## tetragonal MnTi₂N₃ (I4/mmm, no. 139)
DFT-r2SCAN results
bulk modulus B_0: 240 GPa